- zinc-blende GaAs [F-43m], Be on Ga's site next to O on As's site, charge 0, C3v symmetry, atom: the defect's O, with 3 Ga as neighbours: r2SCAN highest single-atom vibrational wavenumber with all other atoms frozen 390 cm-1, ν̃_E (intermediate-stiffness axis, all other atoms fixed) 389 cm-1, lowest vibrational wavenumber from the single-atom partial Hessian (all other atoms frozen) 255 cm-1
- hexagonal gallium nitride, (Fe_Ga + Mg_Ga) complex, charge -1, spin 5/2, about Cs symmetry, nucleus: Ga with 4 N at 1.94 to 1.95 Å, 3.19 Å from the atom with the most spin, mean of 2 alike: HSE06 ⁶⁹Ga nuclear quadrupole coupling eQV_zz/h 1.42 MHz, asymmetry parameter of the electric-field-gradient (EFG) tensor 0.25, N↑ − N↓ in the atom's Voronoi cell 0.008 electrons, s-orbital spin population in the atom's PAW sphere 0.002 electrons, net p-electron spin within the atom's projector augmented-wave sphere 0.004 electrons, integrated d spin density inside the atomic PAW sphere 0.003 electrons
- surface reaction CH3OH_ads → CH3O_ads + H_ads on RuAl(110), Al/Ru termination: rev-vdW-DF2 (remark: not checked against measurements) ΔEr (each adsorbed species calculated separately) -0.98 eV
- reaction Ru(cymene)(chd)* + O* → Ru(cyclo[CH2CHCHCHCHCH])(cymene)* + OH* on Ru(0001) precovered with 5.0 O per nm², 1.59 nm² cell, chd: 1,3-cyclohexadiene, cymene: p-cymene: rev-vdW-DF2 C-H bond length in the transition state (breaking bond) 1.39 Å, length of the forming H-O bond in the transition state 1.24 Å, magnitude of the imaginary vibrational wavenumber at the saddle point, slab kept rigid 1469 cm-1, q_Bader(ads) at the TS 0.02 e, ZPE difference between transition state and initial state -0.13 eV
- wurtzite ZnO [P63mc], S on O's site next to a vacancy of O, charge +1, spin 1/2, about Cs symmetry, nucleus: Zn with 3 O at 1.91 to 1.94 Å, 3.51 Å from the atom with the most spin: PBEsol on HSE06 geometries (remark: this charge is never the stable one) CQ(⁶⁷Zn) 52.4 MHz, N↑ − N↓ in the atom's Voronoi cell 0.062 electrons
- O vacancy with Mg in place of Hf beside it near the interface of monoclinic HfO2(001) on amorphous SiO2, m-HfO2 side of interface 1, defect-interface separation 0.2 Å: HSE06 (remark: one site in one model; a metastable level; a nearby site is lower; a lower state of another sort isn't counted; this method missed its lab check) thermodynamic transition level ε(+1/0) referenced to the valence band maximum of monoclinic HfO2 0.80 eV, thermodynamic transition level ε(0/-1) referenced to the valence band maximum of monoclinic HfO2 4.24 eV
- a-In-Ga-O (cation ratio In:Ga = 2:1), O atom (of a hydroxyl; neighbours In at 2.15 Å (which has 5 O), In at 2.38 Å (4 O); H at 0.968 Å; 0.97 Å from the defect) at interstitial H (charge -1; as a hydroxyl; nearest metals In at 2.8 Å, In at 2.8 Å, In at 3.0 Å, In at 3.0 Å and In at 3.2 Å): r2SCAN (remark: not checked against measurements; a learned potential made the glass; metals trap two of the electrons, and in HSE06 such forms are almost never as stable as charge +1; includes a lasting rearrangement of the glass; without the cell's charged background, about 0.2 eV higher per unit of positive charge; with the core hole its sign may differ) initial-state O 1s core-level binding energy shift relative to the O average in the defect-free film 0.00 eV, defect-induced initial-state shift in the O 1s binding energy of the same atom -0.22 eV
- threefold-coordinated N with a dangling bond (bonded to two Ga and one Al) near Si3N4/Al0.25Ga0.75N interfaces on polar Al0.25Ga0.75N faces, 0.8 Å into the Al0.25Ga0.75N from interface 2, the N face, (000-1), of Al0.25Ga0.75N against Si3N4, total charge 0, reaction: N-H → bare N + H on a nearby anion: r2SCAN (remark: one path at one site in one model; not checked against measurements) forward barrier height 1.72 eV, reverse barrier 0.84 eV, energy difference between final and initial states, E_f − Ei 0.88 eV
- interstitial H near the interface of amorphous HfO2 on amorphous Al2O3, 2.7 Å into the amorphous HfO2 from interface 1, bonded to 1 O at charge +1, bonded to 2 Hf at charge -1: HSE06 (remark: one site in one model; a metastable level; includes a wider rearrangement of the stack; the H stays a proton, with its electrons on the stack's own atoms; its depth differs with its charge; this method missed its lab check) +1/0 trap level above the valence band edge of amorphous HfO2 5.04 eV, trap depth below the conduction band of amorphous HfO2, +1/0 transition 0.51 eV, +1/0 trap level above the valence band edge of amorphous Al2O3 5.20 eV, trap depth below the conduction band of amorphous Al2O3, +1/0 transition 0.23 eV
- Os_1 on Ir(100): r²SCAN+rVV10 shortest adatom–Ir bond length at the saddle point of the hop with the lowest activation energy 2.32 Å, height above the topmost atom of the clean surface at the saddle point of the lowest-barrier hop 1.83 Å, QTAIM (Bader) charge at the saddle point of the lowest-barrier hop 0.18 e, magnitude of the adatom's Hirshfeld magnetic moment (spin only) at the easiest hop's transition state 1.95 μ_B
- a single Pb adatom on bare TaC(100): r²SCAN+rVV10 d(ad–C), shortest, most stable site 2.32 Å, height h at the preferred adsorption site, above the top atom of the clean surface 2.22 Å, atoms-in-molecules (AIM) charge at the lowest-energy site 0.02 e, absolute Hirshfeld spin moment of the adatom at its most stable site 0.00 μ_B
- gas-phase ligand exchange W((CH3)3CN)2(N(CH3)2)2 + Si2H6 → WH((CH3)3CN)2(N(CH3)2) + CH3N(CH3)SiH2SiH3: PBE0-D3(BJ)//ωB97X-D3(BJ) (remark: not checked against measurements) 298 K activation enthalpy for the singlet channel measured from the separated-reactant asymptote 29.7 kJ mol⁻¹
- fluorinated anatase TiO2(101), with 10.3 F per nm², reaction Ti(NMe2)* + F* + Ga(NMe2)3(g) → Ti(NMe2)2* + GaF(NMe2)2(g) at a top Ti atom (originally bonded to 4 O and 2 F), surface area of 1.16 nm² per cell: RPBE//r²SCAN+rVV10 (remark: not checked against measurements; a state may be metastable) reaction energy of the ligand uptake step 1.28 eV
- β-Si3N4(0001) with 6.0 NH2 and 6.0 NH per nm², etch step (*N)2(*NH)SiF + HF(g) + HF(g) → (*N)(*NH)SiF2 + *NH + HF(g) (HF breaking the Si-N back bond (to *N), with a second HF as the proton's relay), 1.50 nm² cell: HSE06-D3(BJ)//r²SCAN+rVV10 (remark: not checked against measurements; a proton is already shared or passed in the adsorbed state) co-adsorption energy of both molecules before reaction (negative if bound) -1.58 eV
- monoclinic hafnium oxide [P21/c], (Ta_Hf + Zr_Hf) complex, q = +1: r2SCAN (remark: such values missed their lab check, which had only other elements) initial-state Hf 4f core-level binding energy shift relative to the pristine crystal for an atom 3.0 Å from the defect center 0.29 eV
- surface reaction HCOO_ads → HCO_ads + O_ads on single-crystal Rh(100): harmonic transition-state theory on RPBE//rev-vdW-DF2 log10 of the forward rate constant in s⁻¹ at 200 °C 0.3, log10 of the forward rate constant in s⁻¹ at 300 °C 2.4, log10 of the forward rate constant in s⁻¹ at 400 °C 3.8, log10 of the backward rate constant in site⁻¹ s⁻¹ at 300 °C and unit coverages 5.6
- bond scission of adsorbed SiI3OH that gives SiI3* and OH* on the Si-terminated (110) surface of Mo5Si3: harmonic transition-state theory on r²SCAN+rVV10//rev-vdW-DF2 (remark: the same calculation in rev-vdW-DF2 missed its lab check on barriers; an adsorbed state has a lower form, perhaps behind a barrier; the path may rise further; only an estimate, as no saddle converged) log10 of the forward rate constant in s⁻¹ at 200 °C 9.7, log10 of the forward rate constant in s⁻¹ at 300 °C 10.3, log10 of the forward rate constant in s⁻¹ at 400 °C 10.7
- diamond cubic silicon [Fd-3m], (In_Si + Pt_Si) complex, ground-state structure at each charge state q: HSE06 Fermi level above EV at which the stable charge state changes between +1 and 0, for a hydrostatic volume change of -1.5% 0.420 eV, Fermi level above EV at which the stable charge state changes between +1 and 0, for a hydrostatic volume change of +1.5% 0.421 eV, (+1/0) transition level above the valence band maximum under -2% biaxial (001) in-plane strain, for the lowest-energy orientation 0.240 eV, (+1/0) transition level above the valence band maximum under +2% biaxial (001) in-plane strain, for the lowest-energy orientation 0.183 eV, defect level E(+1/0) − Ev in the most stable orientation, uniaxially stressed along [110] to -1% strain 0.318 eV, defect level E(+1/0) − Ev in the most stable orientation, uniaxially stressed along [110] to +1% strain 0.318 eV
- wurtzite aluminum nitride [P63mc], (Ca_Al + V_Al) complex, spin magnetic moments of 2 and 1 μB in charge states +2 and +1, respectively: HSE06 (remark: the same atoms are lower as another defect) ΔQ in the one-dimensional configuration coordinate diagram (+2/+1) 1.39 amu^½ Å, maximum atomic displacement between charge states +2 and +1 0.16 Å
- wurtzite GaN co-doped with Zn (37.5% of cation sites) and Mo (12.5% of cation sites), fully relaxed Ga24Zn18Mo6N48 supercell, one special quasi-random structure: HSE06 (remark: not checked against measurements; only r2SCAN+rVV10 found the lowest electronic state) unit-cell parameter a 3.259 Å, c-axis lattice constant 5.254 Å
- Si–N bond cleavage in Si(OH)3-N(CH3)SiH3 (a cluster model of SiCN) by OH⁻ in aqueous solution, microsolvated by 3 extra waters, 1 mol/L etchant, associative route: ωB97M-V/SMD//B3LYP-D4 (remark: this method missed its lab check; ωB97M-V's Si-N barriers are far below those from measured etch rates) gas-phase electronic energy component of the Gibbs free energy of activation at 25 °C 34.0 kJ mol⁻¹, continuum solvation contribution to the Gibbs energy of activation at 25 °C 20.3 kJ mol⁻¹, zero-point component ΔE_ZPE of the Gibbs activation energy at 25 °C -0.7 kJ mol⁻¹, thermal enthalpy term ΔH‡_therm of the Gibbs energy of activation at 25 °C -2.8 kJ mol⁻¹, entropic barrier −TΔS‡ at 25 °C 7.7 kJ mol⁻¹
- amorphous indium gallium zinc oxide with an atomic ratio of In:Ga:Zn = 1:3:2, H atom (neighbours Ga at 1.69 Å (which has 3 O), Ga at 1.73 Å (3 O); nearest O at 2.63 and 2.64 Å) at an O vacancy holding one H (charge 0; as H on metal; the missing O was bonded to 1 In and 2 Ga; nearest metals Ga at 1.8 Å, Ga at 2.0 Å, In at 2.4 Å, Zn at 3.3 Å and In at 3.6 Å): LAK on r²SCAN geometries (remark: a learned potential made the glass; this form is never the stable one in HSE06) s-orbital spin population in the atom's PAW sphere 0.005 electrons
- sapphire (alumina), (C_Al + Cl_O) complex, charge +1, spin 1/2, about C1 symmetry, nucleus: O with 1 C at 1.40 Å and 3 Al at 1.95 to 2.18 Å, 1.4 Å from the atom with the most spin: HSE06 net p-electron spin within the atom's projector augmented-wave sphere 0.027 electrons
- Ge–O bond cleavage in GeF3-OGe(OH)3 (a cluster model of GeO2) by HF2⁻ in aqueous solution, microsolvated by 3 extra waters, 1 mol/L etchant, associative route: r²SCAN-D4/SMD//B3LYP-D4 (remark: this method missed its lab check) Gibbs energy of activation at 25 °C taken as the largest increase from the reactants or any preceding minimum on or off the reaction path 51.1 kJ mol⁻¹, lg(k/s⁻¹) per bond from Eyring theory at 25 °C and c(etchant) = 1 mol/L 3.8